Within LDA, orthorhombic MnAl₆ (compare: mixture) is found to have a band gap calculated within the local density approximation of 0.00 eV. Experimentally, it has a band gap of 0 eV (metallic, no gap).
The (213̄2) surface plane of Sr-Pd-Cu compound SrPd₃Cu₂ (P6/mmm) was studied in r2SCAN+rVV10, where its surface energy σ equals 1.63 J/m^2.
The (1 1 1̄) surface plane of zirconium vanadium oxide ZrVO₄ (P2/c) was studied in r²SCAN, where its surface energy σ equals 1.01 J/m^2.
Within HSE06, Bi₃W₂SbO₁₂ (P1) is found to have a theoretical energy band gap of 2.63 eV.
The (001) surface of Ta6Nb3Te2S3 (P21/m) was studied in r²SCAN, where its electron work function equals 3.68 eV.
Within r2SCAN+rVV10, the scandium telluride ScTe₂ (P3̄m1) is found to have an E_form of -1.04 eV per atom.
Within r²SCAN, NiAs-type PtBi is found to have an E_form of -0.28 eV per atom.
the barium titanium nitride Ba₄TiN₄ (P1̄) was studied in r²SCAN, where its rigidity modulus equals 20 GPa and its Young's modulus E equals 54 GPa.